Simulation summary

- an O vacancy near the interface of amorphous La2O3 on amorphous SiO2, 6.1 Å into the amorphous La2O3 from interface 1, at a site bonded to 4 La, Fermi level at the VBM of amorphous La2O3, against O2 molecules: r2SCAN (remark: one site in one model; a nearby site is lower; a lower state of another sort isn't counted; a lower structure may be missing; not checked against measurements) E_form(q = +2) 0.36 eV
- a-GaZnO (Ga:Zn = 5:1), O atom (bonded to 3 Ga; 2.59 Å from the defect) at interstitial H (charge -1; as H on metal; nearest metals Zn at 1.7 Å, Ga at 1.7 Å, Zn at 2.5 Å, Ga at 2.9 Å and Ga at 3.1 Å): r2SCAN (remark: not checked against measurements; a learned potential made the glass; usually not the lowest form at this charge; without the cell's charged background, about 0.2 eV higher per unit of positive charge; with the core hole its sign may differ) initial-state ΔBE(O 1s) vs. the O mean in the defect-free film -0.60 eV, defect-induced initial-state shift in the O 1s binding energy of the same atom -0.26 eV
- InGaZnO4 [P2/m, No. 10], indium-site vacancy neighboring a nitrogen-on-oxygen substitution, Ga and Zn ordered in rows, charge +1, C1 symmetry, local vibrational mode: the 2nd highest of 3 found about its light atoms, an asymmetric O-N-O stretch: HSE06 at r2SCAN's lattice (remark: its lab check passed, but had no case like this; the defect has a further local mode, which wasn't calculated) harmonic wavenumber ν̃ 917 cm⁻¹
- clean Al(111) surface, surface Al atom (bonded to 9 Al, and to F of the adsorbate; 0.2 Å above the adsorbate-free surface's top heavy atom) beside reacted hexafluorobutadiene (split into 2 × F (on Al) and C4F4 (on Al)), 0.91 nm⁻² coverage: RPBE ΔSCF on r2SCAN+rVV10 geometries (remark: its lab check passed, but had no case like this; other products may be lower) Al 2p3/2 BE (vs. EF, one-point calibration to experiment) 72.88 eV, Al 2p3/2 relative binding energy (substrate line set to zero) 0.23 eV
- a-Ta2O5 with OH coverage of 4.7 nm⁻², surface O atom (bonded to 2 Ta, and to Al of the adsorbate; 1.9 Å below the adsorbate-free surface's top heavy atom) beside the adsorbed product of the step O-H* + AlCl3 → O-AlCl2* + HCl, 0.79 nm⁻² coverage: PBEsol ΔSCF on r2SCAN+rVV10 geometries (remark: its lab check passed, but had no case like this; one small patch, and a learned potential made the glass; the surface is metastable, as it has a lower form; the product may have lower forms) O 1s core ionization energy (relative to the vacuum level of the surface with no adsorbate, calibrated using one experimental peak) 535.31 eV, O 1s relative binding energy (substrate line set to zero) -0.03 eV
- (110) face of InAs with no preadsorbed species, etch step CH3F(g) → CH3 (on 1 As) + F (on 1 In) (CH3F breaking its C-F bond), 1.57 nm² surface cell: transition-state theory on rev-vdW-DF2//r2SCAN+rVV10 (remark: not checked against measurements) log₁₀ of the barrier-crossing rate (s⁻¹ per free site) from the gas phase at 25 °C and 1 Torr -3.5, log₁₀ of the barrier-crossing rate (s⁻¹ per free site) from the gas phase at 250 °C and 1 Torr -1.2, log₁₀ of the barrier-crossing rate (s⁻¹ per free site) from the gas phase at 600 °C and 1 Torr 0.3, log10 of the rate constant in s⁻¹ for reaction from the adsorbed state at 25 °C 0.8, log10 of the rate constant in s⁻¹ for reaction from the adsorbed state at 250 °C 5.1, log10 of the rate constant in s⁻¹ for reaction from the adsorbed state at 600 °C 7.4
- zinc-blende InP, phosphorus-site vacancy neighboring a silicon-on-indium substitution, charge 0, Cs symmetry, local vibrational mode: the 4th highest of 6, in a phonon gap: r2SCAN (remark: its lab check passed, but had no case like this) change in harmonic wavenumber when the defect's silicon-28 atom is replaced by silicon-30 -4.1 cm⁻¹
- MoP [P-6m2, No. 187], platinum-on-molybdenum substitution: r2SCAN (remark: not checked against measurements) defect formation energy of dissolved Pt, chemical potentials fixed by bulk Pt and bulk Mo 2.14 eV